Simulation summary

- TaVMoC2 (R3m), (11-20) surface, 4.5 Å film: r2SCAN+SOC surface formation energy 3.22 J/m2
- InNY2 (No. 63), (001) slab, 9.6 Å thick film: r²SCAN surface formation energy 0.99 J/m2
- CaO2Zn (No. 62), (001) slab, 10.7 Å thick film: LDA (remark: doubtful: it includes the strain energy of another functional's geometry) surface formation energy 1.36 J/m2
- Ni3PtSc4 (No. 166), (11-20) slab, 11.2 Å thick film: r²SCAN surface formation energy 1.41 J/m2